## non-crystalline In-Zn oxide of metal composition In:Zn = 1:1, O atom (of those within 4 Å) whose 1s level changes most at an O vacancy (charge 0)
r2SCAN with half a core hole results
remark: such values missed their lab check; a learned potential made the glass; some sites may ionize in a larger cell; some sites aren't minima in HSE06; some sites include a lasting rearrangement of the glass
O K-edge XAS centroid (528–548 eV, 1 eV broadening, calibrated to the measured ZnO peak, averaged over 15 sites): 538.41 eV
centroid energy Ec of the O K-edge X-ray absorption spectrum (integration window 528–548 eV, 1 eV broadening, measured ZnO peak as energy calibrant, smallest value for 15 sites): 538.02 eV
centroid energy Ec of the O K-edge X-ray absorption spectrum (integration window 528–548 eV, 1 eV broadening, measured ZnO peak as energy calibrant, largest value for 15 sites): 538.97 eV
1σ scatter in the centre of gravity of the oxygen K-edge absorption among 15 sites: 0.25 eV
center of gravity of the O K-edge absorption between 528 and 548 eV, averaged over the 5 sites with 2 In and 2 Zn nearest neighbors (1 eV broadening, calibrated against the experimental ZnO peak): 538.42 eV
center of gravity of the O K-edge absorption between 528 and 548 eV, averaged over the 5 sites with 1 In and 3 Zn nearest neighbors (1 eV broadening, calibrated against the experimental ZnO peak): 538.57 eV

## anatase-type TiO2 with Ti-site co-doping by 2 Sc and 2 Ta per 8 formula units, minimum-energy configuration among those examined, no residual stress, sp. gr. P-1, anatase parent-cell axes (a ≤ b), monodomain at constant strain and 0 K
r2SCAN+rVV10 with PBEsol's Born charges and ε∞ results
remark: this method missed its lab check
isotropic average of the static dielectric tensor: 41.4
static κ along the a axis: 50.5
εb(0): 54.4
static permittivity parallel to the c axis: 19.3

## Sn2AuLi2 in #141, r2SCAN-relaxed structure
LAK results
Fermi velocity averaged over the Fermi surface: 8.74 ×10⁵ m/s

## a single Cu adatom on Cu(111) with Co in a quarter of its top layer
r2SCAN+rVV10 results
remark: this method missed its lab check on metal adatoms; the added element's arrangement is assumed
adsorption energy referenced to the isolated gas-phase atom (negative if bound): -3.274 eV

## perovskite cell of 4 SrTiO3 units with 1 of its titanium atoms replaced by zirconium, (001) epilayer on SrMoO3 with no strain relaxation, space group P1, pseudocubic axes chosen so that a ≤ b
r2SCAN+rVV10 results
remark: not checked against measurements; for one orientation of the dopants; the cell is polar, so this may be a frozen ferroelectric's response; omits the quantum motion that keeps real SrTiO3 non-polar; includes local shifts around the defects
point-charge polarization with formal ionic charges: 14.8 μC/cm2

## Rh in Fm-3m, vacancy of Rh, in the lowest form on its migration path
RPBE results
remark: the same calculation in PBEsol missed its lab check
relaxation volume ΔV_rel: -4.9 Å³

## monoclinic zirconium dioxide in #14, C_O, charge +3, spin 1/2, on the O site with 3 Zr at a mean 2.09 Å, about C1 symmetry, nucleus: Zr with 6 O at 2.03 to 2.32 Å and 1 C at 2.48 Å, 2.48 Å from the atom with the most spin
DFT-HSE06 results
remark: the isotropic part lacks core polarization
anisotropic component (A∥ − A_iso)/2 of the ⁹¹Zr hyperfine tensor: -7.65 MHz

## amorphous InGaZnO4 quenched at 270 K/ps, Ga atom (neighbours O at 1.84, 1.85, 1.85 and 1.90 Å; nearest metal Ga at 3.05 Å; 4.12 Å from the defect) at an O vacancy (charge +1; the missing O was bonded to 1 In, 1 Ga and 2 Zn; nearest metals Ga at 1.6 Å, Zn at 2.1 Å, In at 2.3 Å, Zn at 2.7 Å and Ga at 3.4 Å)
DFT-r2SCAN results
remark: a learned potential made the glass; the structure isn't a minimum in HSE06; this form is never the stable one in HSE06
s-channel spin population in the atom's projector augmented-wave sphere: 0.003 electrons
p-electron spin moment of the atom within its PAW sphere: 0.006 electrons
d-orbital spin population in the atom's PAW sphere: 0.002 electrons

## TiSi2 in Fddd, randomly placed Ti atoms on Si sites, 2.9 per 100 lattice sites, or 4% of the Si sites
DFT-PBEsol results
shortest Ti–Ti distance: 2.60 Å
minimum Ti–Si nearest-neighbor distance: 2.49 Å
shortest Si–Si distance: 2.45 Å

## ZnS (zinc sulphide) in #216, anti-phase boundary on the (110) plane, after in-plane rigid-body translation from the ideal structure, hole concentration 2×10²⁰ cm⁻³
DFT-r2SCAN results
excess volume per unit fault area, ΔV/A: 0.125 Å

## gas-phase BH3(AsH3) fragmenting into BH2(AsH3) and atomic hydrogen
r2SCAN-D4//ωB97X-D3(BJ) results
remark: not checked against measurements
ΔE_diss(0 K): 3.83 eV

## system of two uncharged Ca atoms in free space, lowest-energy electronic solution found, head-on encounter, energy as ECM
scalar-relativistic MP2 results
remark: not checked against measurements; less sure, as one determinant describes the pair poorly
distance of closest approach at 10 eV: 1.726 Å

## B replacing Si at the (211) twin in C11b-structured MoSi2, solute at its minimum-energy site, area per solute 0.85 nm²
DFT-r2SCAN results
shortest B–Si interatomic distance involving the solute: 2.23 Å
shortest B–Mo interatomic distance involving the solute: 2.32 Å
net Bader charge of the B solute: -0.72 e
Voronoi cell volume of the B solute: 11.9 Å³

## one HF molecule + free-standing holey graphene (six-atom ring vacancy, 6 rim atoms each decorated with a single H)
transition-state theory on HSE06-D3(BJ) on r2SCAN+rVV10 geometries results
remark: not checked against measurements; rough, by a factor of ten or more; no tunnelling
log10 of the crossing frequency in s⁻¹ through a single pore from the gas at 1 bar, 25 °C: -9.4
log10 of the crossing frequency in s⁻¹ through a single pore from the gas at 1 bar, 400 °C: -1.1

## amorphous SiO2 with 4.1 OH per nm², surface O atom (bonded to Si, and to Si of the adsorbate; 0.6 Å below the adsorbate-free surface's top heavy atom; one of 3 alike) beside the adsorbed product of the step O-H* + (O)2SiHCl* → (O)3SiH* + HCl (earlier: SiHCl3 binds at O-H and loses Cl as HCl, then the grafted group loses Cl as HCl to another O-H), coverage 0.69 per nm²
r2SCAN+rVV10 results
remark: one small patch, and a learned potential made the glass; the surface is metastable, as it has a lower form; the product may have lower forms
bond length d(O-Si): 1.64 Å
surface–adsorbate O–Si bond length: 1.65 Å

## a-Si3N4 with 4.3 NH2/nm² and 4.3 NH/nm², reaction [C5H7O2]* + Ru(C6H6)(chd) → [C5H7O2]Ru(C6H6)* + chd (Ru(C6H6)(chd) = (benzene)(1,3-cyclohexadiene)ruthenium) at a full inhibitor layer of acetylacetone (enol) (bound by Hacac + NH2* → C5H7O2* + NH3; 3.4 per nm²), less one molecule per cell,, 1.16 nm² surface unit cell, gas-phase pressure of 10 Pa
transition-state theory on optB88-vdW//r2SCAN+rVV10 results
remark: not checked against measurements; from a constrained structure, not a true saddle; its edge-sharing tetrahedra may be unusually reactive; one patch of a glass that a learned potential made; the slab has a lower form; the true top may be higher; with estimated vibrations
Arrhenius activation energy of the surface reaction starting from the adsorbed state at 250 °C: 2.47 eV
log10 of the surface reaction rate constant relative to the adsorbed state, k in s⁻¹, T = 250 °C: -10.6
log10 of the reaction probability at 250 °C: -21.2

## rhombohedral BTO in #160, Ar_i
DFT-r2SCAN results
remark: the spin is unsure; a lower state may be missing
unpaired-spin count for q = +4: 0.0

## [Ti(C2O4)(OH)2(H2O)2] species in an aqueous medium, distorted octahedral, singlet, ligand bound by 2 carboxyl O; ligand, in any protonation state: oxalate
B3LYP-D4/C-PCM with no outer waters results
highest normal-mode frequency (harmonic): 3830 cm-1

## TlCu6S4 in I4/mmm, r2SCAN structure
DFT-r2SCAN results
G/A (ballistic) across (001): 0.0978 ×10¹⁵ S/m²
G/A (ballistic) across (100): 0.264 ×10¹⁵ S/m²
G/A (ballistic) across (110): 0.234 ×10¹⁵ S/m²
G/A (ballistic) across (101): 0.261 ×10¹⁵ S/m²
G/A (ballistic) across (111): 0.233 ×10¹⁵ S/m²

## Ga dangling bond (backed by three N) with added Cl near the interface of Al2SiO5 on GaN(0001), distance from interface 1 0.8 Å, within GaN, (0001) Ga-face in contact with Al2SiO5
DFT-HSE06 results
remark: one site in one model; the site was built around H, so may be tight; a lower structure may be missing; the passivant also bonds to other atoms; not checked against measurements
binding energy Eb referenced to an isolated Cl atom, positive for a bound state, with the defect charge unchanged at 0: 2.45 eV
Cl binding energy relative to the gas-phase atom (positive when bound, EF midway between the VBM and CBM of GaN): 1.14 eV
binding energy relative to an isolated Cl atom with the Fermi level at the conduction band minimum of GaN (positive = bound): 2.45 eV

## SiO2/Si0.75Ge0.25(001) system with the in-plane lattice parameter fixed to that of Si, Ge atom (bonded to 3 Si at 2.43 to 2.65 Å and 1 Ge at 2.46 Å; 2.0 Å from the defect's centre; 5.8 Å into the Si0.75Ge0.25 from the interface) at a Si vacancy (charge -1; spin moment 1 μB; 4.8 Å into the Si0.75Ge0.25 from the interface) in a stack
PBEsol ΔSCF on HSE06 geometries results
remark: atoms' shifts narrowly missed their lab check; one small model of the interface; the alloy is an ordered stand-in; not converged with the cell's size
initial-state term of ΔEB(Ge 2p) relative to the same atom in the defect-free model: -0.22 eV

## initial complex of TaCl5 with Al(C2H5)3 on the gas-phase ligand-exchange pathway to Ta(C2H5)Cl4 + Al(C2H5)2Cl, singlet state
PW6B95-D3(BJ)//ωB97X-D3(BJ) results
remark: not checked against measurements
enthalpy at 298 K with respect to the infinitely separated reactants: -48.1 kJ mol⁻¹

## interstitial F in amorphous In-Ga-Zn oxide (In:Ga:Zn = 2:3:1), charge -1, as a fluoride ion, with F bonded to Ga at 2.06 Å, In at 2.16 Å, Ga at 2.27 Å
DFT-r2SCAN results
remark: a learned potential made the glass
largest harmonic vibrational wavenumber with only the defect atoms free to move: 402 cm-1
QTAIM charge of that F atom: -0.81 e

## thermal ALD of IrSi on Si-terminated IrSi(011) (axes b < a < c) from IrCp(CO)2, then SiH3Cl, doses: 10 Pa for 2 s then 100 Pa for 10 s, with 5 s purges
a mean-field microkinetic model on optB88-vdW//rev-vdW-DF2 (worse than guessing on published processes) results
remark: this model missed its lab check; growth from the precursor alone may be false; the precursor already loosens a ligand as it lands; the model has no sink for the precursor's carbon, so any that stays limits growth; some by-products' volatility is assumed; no growth of IrSi, with solid C favoured; that may be false, as this functional puts deposition too far uphill
net areal density of Ir atoms added per cycle at 100 °C: 0.00 atoms/nm²
net areal density of Si atoms added per cycle at 100 °C: 0.00 atoms/nm²